First-principles data

Compound, Space group, Case, Theory, Remark, Result
Ga-Zn-O in the amorphous phase (Ga:Zn at. ratio 5:1), -, "Ga atom (bonded to 5 O; 3.12 Å from the defect) at an O vacancy (charge 0; the missing O was bonded to 3 Ga; nearest metals Ga at 1.5 Å, Ga at 1.9 Å, Ga at 2.5 Å, Ga at 3.1 Å and Ga at 3.5 Å)", r²SCAN, not checked against measurements; a learned potential made the glass; with the core hole its sign may differ, initial-state Ga 1s binding-energy shift (relative to its element's mean in the defect-free film) 0.09 eV; initial-state Ga 1s binding-energy shift (relative to the same atom without the defect) 0.03 eV
a free-standing (10-10) film of 4 cation layers cut from wurtzite (P63mc) AlN, -, bare, r²SCAN+rVV10, not checked against measurements, mean bond length of N bound to 3 cations (at the surface) 1.80 Å; mean Bader charge of N bound to 3 cations (at the surface) -2.33 e; mean bond length of N bound to 4 cations (at the surface) 1.88 Å; mean Bader charge of N bound to 4 cations (at the surface) -2.43 e
the reaction CH3Br* → CH3* + Br* on Al-terminated Al3Ti(110), -, -, r²SCAN+rVV10//rev-vdW-DF2, the same calculation in rev-vdW-DF2 missed its lab check, activation barrier from the adsorbed reactant 0.70 eV; energy of the transition state relative to the gas-phase reactant 0.32 eV
"otherwise clean Si(001)-2×1, with its top layer of Ge", -, "reaction AsH* → As* + H* (decomposition of an adsorbed fragment; the group's H moves to a surface Ge atom that is two bonds from its site) bridging the two atoms of one dimer (Ge and Ge), simulation box cross-sectional area: 2.36 nm2", r²SCAN+rVV10, "its k-points omit Γ, so the gap may be too wide", "highest occupied level of the slab (before the step, relative to vacuum) -5.09 eV; lowest unoccupied level of the slab (before the step, relative to vacuum) -4.44 eV"
the hcp Ru(0001) / 7 atomic planes of Ta-terminated rock-salt TaN(111) / 3 atomic planes of hcp Ru(0001) / fcc Cu(111) junction, -, "listed from the bottom up, matched at 12:9:12:13 surface cells, strained by up to 1.4%, each crystal's close-packed rows turned from the last one's by 30° then 30° then 16°", GGA-PBEsol, the same calculation in r2SCAN missed its lab check; an idealized interface; a lower structure may exist, work of adhesion (between the lower Ru and the TaN) 6.04 J/m²; work of adhesion (between the TaN and the Ru) 5.93 J/m²; work of adhesion (between the Ru and the upper Cu) 3.62 J/m²
"clean (010)-oriented NiSi surface (Pnma convention, b shorter than a and c)", -, "Cl atom (bonded to Zr, and to Si of the surface) of intact adsorbed ZrCl4, adsorbed at an areal density of 0.89/nm²", r²SCAN+rVV10, "the thin slab distorts; the surface is metastable, as it has a lower form; a bond of the surface opens", bond length Cl-Zr 2.68 Å; bond length Cl-Si (to the surface) 2.18 Å; height above the adsorbate-free surface's top heavy atom 2.0 Å
NO adsorbed on Si(111)-(1×1)-H with monolayer H termination of the top Si atoms, -, molecularly adsorbed at 0.87 per nm², HSE06-D3//r²SCAN+rVV10, "not checked against measurements; at best metastable, as a reacted form is lower in r2SCAN+rVV10", adsorption energy (negative if bound) -0.10 eV
LaIr3Ge2 (lanthanum iridium germanide), P6/mmm, geometry optimized at the r²SCAN level, r²SCAN+SOC, -, mean Fermi velocity 7.43 ×10⁵ m/s
beta-Si3N4, P6_3/m, "Fe interstitial, charge +2, spin 2, about Ci symmetry, nucleus: Si with 4 N at 1.72 to 1.78 Å, 3.47 Å from the atom with the most spin, mean of 2 alike, the highest in isotropic coupling's size of 3 such", PBEsol on HSE06 geometries, -, net spin on the atom (in its Voronoi cell) 0.002 electrons
gas-phase reaction GeMe3(vinyl) → GeMe3 + vinyl, -, -, CCSD(T)//PBE0-D3(BJ), not checked against measurements, bond dissociation enthalpy at 298 K 373.7 kJ/mol
the Σ9 (114)[1-10] symmetric tilt grain boundary in bcc W, -, -, PBEsol + Landauer transport, the same calculation in r2SCAN missed its lab check, specific resistance 1.22 fΩ m²; mean electron reflection probability 53.8 %; Landauer conductance per area 0.4396 ×10¹⁵ S/m²
Yb-doped tetragonal (P42/nmc) ZrO2 with Yb on 6.25% of cation sites and compensating vacancies on 1.56% of O sites, -, "unstressed, disorder represented by a single Zr30Yb2O63 quasirandom cell", r²SCAN+rVV10, -, effective coordination number of Yb 7.6; mean bond length of Yb 2.292 Å; effective coordination number of Zr 6.8; mean bond length of Zr 2.159 Å; effective coordination number of O 3.5; mean bond length of O 2.166 Å
perovskite CaTiO3 with 6 Hf for Ti in 8 formula units, -, "one quasi-random cell, stress-free, space group P1, pseudocubic axes a ≤ b ≤ c", GGA-PBEsol, the same calculation in PBEsol on the r2SCAN+rVV10 structure missed its lab check, optical permittivity along a 4.73; optical permittivity along b 4.79; optical permittivity along c 4.68
non-crystalline HfO2 with 6.7 surface OH groups per square nanometer, -, "reaction HfCl4 → HfCl3* + Cl* at a full inhibitor layer of acetic acid (bound by AcOH + OH* → C2H3O2* + H2O; 6.7 per nm²), less one molecule per cell,, 1.19 nm² of surface per supercell", r²SCAN+rVV10, not checked against measurements; one patch of a glass that a learned potential made, reaction energy (from the separated reactants to the adsorbed products) -0.55 eV
decomposition of adsorbed Mo(N(CH3)2)4 to adsorbed Mo(CH3NCH2)(N(CH3)2)3 and adsorbed H on molybdenum (110) precovered with 9.1 carbon atoms per square nanometer, -, slab area 1.75 × 10⁻¹⁴ cm² per cell, harmonic transition-state theory on optB88-vdW//rev-vdW-DF2, the same calculation in rev-vdW-DF2 missed its lab check on clean surfaces' barriers; the surface itself rearranges; the layer rearranges into a lower form than its reference; the layer has a lower arrangement that the search missed; counts from the reactant's rearranged layer; may include a further rebuilding of the surface, "log10 of the backward rate constant in s⁻¹ (300 °C, per site at unit coverages) -2.5"
amorphous Al2O3 with a surface F coverage of 7.2 nm⁻², -, "etch step *AlF + HCl(g) → *AlF-Cl + H (on 1 O) (HCl splitting its H-Cl bond), at a site with one Al that starts bonded to F at 1.78, O at 1.80, O at 1.88, O at 1.88 and O at 1.88 Å, 1.11 nm² cell", r²SCAN+rVV10, "a surface atom is also pulled from its site; one patch of a glass that a learned potential made; one site of one small amorphous model; the surface is metastable, as it has a lower form", "change in the cell's outward dipole (with the products adsorbed, from the surface before the step) -0.09 e Å"